Calculated properties

## bare cubic TaN(100), distorted, reaction Mo(PhEt)2 → C16H19Mo* + H* (by C-H scission, on the surface's metal atoms; Mo(PhEt)2 = bis(ethylbenzene)molybdenum), 1.54 nm² cell, gas at 10 Pa
transition-state theory on r²SCAN+rVV10 results
remark: this method missed its lab check on sticking probabilities; a higher saddle may lie on the way; a structure isn't fully relaxed; the adsorbed molecule has a nearly broken bond; the ideal slab's distortion is peculiar to this cell
kB T² d ln k/dT for the reaction from the adsorbed state at 250 °C: 0.54 eV
log₁₀ of the Arrhenius prefactor for the surface reaction starting from the adsorbed state, in s⁻¹, at 250 °C: 13.9
log10[k(250 °C)/s⁻¹] for the adsorbed precursor state reacting: 8.7

## Si0.5Ge0.5(100)-(2×1) with the dangling bond of each dimer atom saturated by one H, reaction Ge-H* + HfCp(NMe2)3 → Ge-Hf(C5H5)(NMe2)2* + HNMe2 (HfCp(NMe2)3 = (cyclopentadienyl)tris(dimethylamido)hafnium), 1.22 nm² cell, gas at 10 Pa
transition-state theory on rev-vdW-DF2//r²SCAN+rVV10 results
remark: this method missed its lab check on sticking probabilities; one random arrangement of the alloy
kB T² d ln k/dT for the reaction from the adsorbed state at 250 °C: 0.24 eV
log10[k(250 °C)/s⁻¹] for the adsorbed precursor state reacting: 10.3
log10 of the reverse rate constant in s⁻¹ at 250 °C: 11.6
log10 of the reaction probability per surface collision at 250 °C: -3.7

## pristine Ru(0001), reaction [C6H9]* + RuO4 → [C6H9]O2RuO2* at a full inhibitor layer of 1-hexyne (bound by BuCCH → C6H9* + ½ H2; 6.3 per nm²), less one molecule per cell,, 1.57 nm² cell, gas at 10 Pa
transition-state theory on rev-vdW-DF2//r²SCAN+rVV10 results
remark: not checked against measurements; from a constrained structure, not a true saddle; the adsorbed precursor is ionized, so this holds only at about one per cell; the rate leaves out the wait in a deeper state, so may be far too fast; the top may be a constrained point on the way into the layer; with estimated vibrations
kB T² d ln k/dT for the reaction from the adsorbed state at 250 °C: 0.38 eV
log10[k(250 °C)/s⁻¹] for the adsorbed precursor state reacting: 8.4

## bare Cu(111), reaction HfCl4 → HfCl3* + Cl* at a full inhibitor layer of butanoic acid (bound by nPrCOOH → C4H7O2* + ½ H2; 6.1 per nm²), less one molecule per cell,, 1.48 nm² cell, gas at 10 Pa
transition-state theory on optB88-vdW//r²SCAN+rVV10 results
remark: not checked against measurements; from a constrained structure, not a true saddle; the inhibitors move aside, over an unknown barrier; the top may be a constrained point on the way into the layer; with estimated vibrations
kB T² d ln k/dT for the reaction from the adsorbed state at 250 °C: 0.86 eV
log10[k(250 °C)/s⁻¹] for the adsorbed precursor state reacting: 3.8
log10 of the reverse rate constant in s⁻¹ at 250 °C: -5.5
log10 of the reaction probability per surface collision at 250 °C: -9.4

## a-HfO2 (6.7 OH/nm²), reaction O-H* + GaCl3 → O-GaCl2* + HCl at a full inhibitor layer of aniline (bound by aniline + OH* → C6H6N* + H2O; 4.2 per nm²), less one molecule per cell,, 1.19 nm² cell, gas at 10 Pa
transition-state theory on ωB97M-V//r²SCAN+rVV10 results
remark: not checked against measurements; one patch of a glass that a learned potential made; with estimated vibrations
kB T² d ln k/dT for the reaction from the adsorbed state at 250 °C: 0.52 eV
log10[k(250 °C)/s⁻¹] for the adsorbed precursor state reacting: 8.1
log10 of the reverse rate constant in s⁻¹ at 250 °C: 8.2
log10 of the reaction probability per surface collision at 250 °C: 0.0

## a-SiO2 (4.1 OH/nm²), reaction O-[C3H9Si]* + Si(NCO)4 → O-Si(NCO)3* + [C3H9Si]NCO at a full inhibitor layer of (dimethylamino)trimethylsilane (bound by SiMe3(NMe2) + H* → SiC3H9* + C2H7N; 2.8 per nm²), 1.45 nm² cell, gas at 10 Pa
transition-state theory on HSE06-D3(BJ)//r²SCAN+rVV10 results
remark: not checked against measurements; an unconfirmed saddle; one patch of a glass that a learned potential made; the slab has a lower form; with estimated vibrations
kB T² d ln k/dT for the reaction from the adsorbed state at 250 °C: 2.54 eV
log10[k(250 °C)/s⁻¹] for the adsorbed precursor state reacting: -14.5
log10 of the reverse rate constant in s⁻¹ at 250 °C: -11.7
log10 of the reaction probability per surface collision at 250 °C: -25.9

## a-Al2O3 (7.2 OH/nm²), reaction O-H* + MoCl5 → O-MoCl4* + HCl at a full inhibitor layer of (dimethylamino)dimethyl(3,3,3-trifluoropropyl)silane (bound by SiMe2(C2H4CF3)(NMe2) + H* → SiC5H10F3* + C2H7N; 1.8 per nm²), 1.11 nm² cell, gas at 10 Pa
transition-state theory on HSE06-D3(BJ)//r²SCAN+rVV10 results
remark: not checked against measurements; an unconfirmed saddle; one patch of a glass that a learned potential made; the slab has a lower form; with estimated vibrations
kB T² d ln k/dT for the reaction from the adsorbed state at 400 °C: 1.15 eV
log10[k(400 °C)/s⁻¹] for the adsorbed precursor state reacting: 5.1
log10 of the reverse rate constant in s⁻¹ at 400 °C: 5.0
log10 of the reaction probability per surface collision at 400 °C: -7.9

## pristine W(110), reaction [C4H7O]* + MoF6 → F* + [C4H7O]MoF5* at a full inhibitor layer of butanal (bound by butanal → C4H7O* + ½ H2; 4.0 per nm²), 1.48 nm² cell, gas at 10 Pa
transition-state theory on rev-vdW-DF2//r²SCAN+rVV10 results
remark: not checked against measurements; from a constrained structure, not a true saddle; the adsorbed precursor is ionized, so this holds only at about one per cell; the top may be a constrained point on the way into the layer; with estimated vibrations
kB T² d ln k/dT for the reaction from the adsorbed state at 400 °C: 0.79 eV
log10[k(400 °C)/s⁻¹] for the adsorbed precursor state reacting: 6.1
lg(rf / s⁻¹) per site, reverse reaction excluded, T = 400 °C: 0.5

## bare C54-TiSi2(001) slab, reaction HfCl4 → HfCl3* + Cl* at a full inhibitor layer of pyridine (bound by pyridine → C5H4N* + H*; 3.8 per nm²), less one molecule per cell,, 1.57 nm² cell, gas at 10 Pa
transition-state theory on r²SCAN+rVV10 results
remark: not checked against measurements; a higher saddle may lie on the way; the slab has a lower form; with estimated vibrations
kB T² d ln k/dT for the reaction from the adsorbed state at 250 °C: 1.58 eV
log10[k(250 °C)/s⁻¹] for the adsorbed precursor state reacting: -2.1
lg(rf / s⁻¹) per site, reverse reaction excluded, T = 250 °C: -2.1

## hydroxylated wurtzite ZnO(0001), with 5.6 bridging OH per nm², reaction SiMe3(NMe2) → SiMe3* + NMe2* (SiMe3(NMe2) = (dimethylamino)trimethylsilane), 1.08 nm² cell, gas at 10 Pa
transition-state theory on rev-vdW-DF2//r²SCAN+rVV10 results
remark: this method missed its lab check on sticking probabilities; a lower path may exist; an unconfirmed saddle; includes a rearrangement of the surface; the polar slab has an unscreened field; the saddle may be that of another motion; with estimated vibrations
kB T² d ln k/dT for the reaction from the adsorbed state at 250 °C: 0.52 eV
log10[k(250 °C)/s⁻¹] for the adsorbed precursor state reacting: 6.7
lg(rf / s⁻¹) per site, reverse reaction excluded, T = 250 °C: -3.1

## silicon (100)-(2×1) surface in which every dimer carries one NH2 group and one hydrogen atom (NH2 always on the same side of the row), reaction Si-H* + Ru(EtCp)2 → Si-Ru(EtCp)* + EtCpH (Ru(EtCp)2 = bis(ethylcyclopentadienyl)ruthenium) at a full inhibitor layer of butanethiol (bound by BuSH + NH2* → C4H9S* + NH3; 3.4 per nm²), less one molecule per cell,, 1.18 nm² cell, gas at 10 Pa
transition-state theory on optB88-vdW//r²SCAN+rVV10 results
remark: not checked against measurements; a spectator ligand has slipped on or left its metal; an unconfirmed saddle; crowded by its periodic images; with estimated vibrations
kB T² d ln k/dT for the reaction from the adsorbed state at 250 °C: 2.31 eV
log10[k(250 °C)/s⁻¹] for the adsorbed precursor state reacting: -11.2

## amorphous MoO3 with 4.1 OH per nm² (a model of molybdenum's native oxide), reaction Ru(PhEt)(Et-chd) → Ru(PhEt)* + Et-chd (Ru(PhEt)(Et-chd) = (1-ethyl-1,4-cyclohexadiene)(ethylbenzene)ruthenium), 1.46 nm² cell, gas at 10 Pa
transition-state theory on rev-vdW-DF2//r²SCAN+rVV10 results
remark: this method missed its lab check on sticking probabilities; a lower path may exist; an upper limit; from a constrained structure, not a true saddle; its electronic state is in doubt; one patch of a glass that a learned potential made; with estimated vibrations
kB T² d ln k/dT for the reaction from the adsorbed state at 250 °C: 1.08 eV
log10[k(250 °C)/s⁻¹] for the adsorbed precursor state reacting: 2.7
log10 of the reaction probability per surface collision at 250 °C: -0.5

## wurtzite CoO(0001) with 5.7 bridging OH per nm² (a model of cobalt's native oxide), carrying the product of Ru(EtCp)2 → C14H17Ru* + H* (by C-H scission, and then H2O leaves to the gas, taking the surface's OH with it), reaction Ru(EtCp)(C7H8)* + H2 → RuH(C7H8)* + EtCpH, 1.40 nm² cell, gas at 10 Pa
transition-state theory on r²SCAN+rVV10 results
remark: not checked against measurements; a higher saddle may lie on the way; a lower path may exist; a spin crossing wasn't calculated; the precursor's own reaction is doubtful
kB T² d ln k/dT for the reaction from the adsorbed state at 250 °C: 1.55 eV
log₁₀ of the Arrhenius prefactor for the surface reaction starting from the adsorbed state, in s⁻¹, at 250 °C: 10.3
log10[k(250 °C)/s⁻¹] for the adsorbed precursor state reacting: -4.7
log10 of the reverse rate constant in s⁻¹ at 250 °C: 9.9
log10 of the reaction probability per surface collision at 250 °C: -19.3

## clean (110)-oriented NiAl surface, reaction Hf(NMe2)4 → Hf(NMe2)3* + NMe2* (Hf(NMe2)4 = tetrakis(dimethylamido)hafnium) at a full inhibitor layer of butanethiol (bound by BuSH → C4H9S* + ½ H2; 6.5 per nm²), less one molecule per cell,, 0.92 nm² cell, gas at 10 Pa
transition-state theory on r²SCAN+rVV10 results
remark: not checked against measurements; a lower path may exist; a surface atom is drawn up, over an unknown barrier; an inhibitor lifts off the surface, over an unknown barrier; an unconfirmed saddle; includes a rearrangement of the surface; the inhibitors move aside, over an unknown barrier; the reference layer relaxed to a lower form; with estimated vibrations
kB T² d ln k/dT for the reaction from the adsorbed state at 250 °C: 2.68 eV
log₁₀ of the Arrhenius prefactor for the surface reaction starting from the adsorbed state, in s⁻¹, at 250 °C: 8.5
log10[k(250 °C)/s⁻¹] for the adsorbed precursor state reacting: -17.3
lg(rf / s⁻¹) per site, reverse reaction excluded, T = 250 °C: -25.2

## pristine Pt(111), reaction Ru(cymene)(chd) → Ru(chd)* + cymene* (Ru(cymene)(chd) = (1,3-cyclohexadiene)(p-cymene)ruthenium), 1.07 nm² cell, gas at 10 Pa
transition-state theory on rev-vdW-DF2//r²SCAN+rVV10 results
remark: this method missed its lab check on sticking probabilities; crowded by its periodic images; from a constrained structure, not a true saddle; its electronic state is in doubt; the adsorbed molecule has a nearly broken bond; with estimated vibrations
kB T² d ln k/dT for the reaction from the adsorbed state at 250 °C: 0.60 eV
log10[k(250 °C)/s⁻¹] for the adsorbed precursor state reacting: 6.8
lg(rf / s⁻¹) per site, reverse reaction excluded, T = 250 °C: 4.1

## hydroxylated hexagonal La2O3(0001) (10.0 OH/nm²), reaction [C4H9S]* + Ru(EtCp)2 → EtCp* + [C4H9S]Ru(EtCp) (Ru(EtCp)2 = bis(ethylcyclopentadienyl)ruthenium) at a full inhibitor layer of butanethiol (bound by BuSH + OH* → C4H9S* + H2O; 5.8 per nm²), 1.20 nm² cell, gas at 10 Pa
transition-state theory on r²SCAN+rVV10 results
remark: not checked against measurements; crowded by its periodic images; from a constrained structure, not a true saddle; the slab has a lower form; the surface has many forms, and lower ones may exist; with estimated vibrations
kB T² d ln k/dT for the reaction from the adsorbed state at 250 °C: 10.52 eV
log₁₀ of the Arrhenius prefactor for the surface reaction starting from the adsorbed state, in s⁻¹, at 250 °C: 12.8
log10[k(250 °C)/s⁻¹] for the adsorbed precursor state reacting: -88.5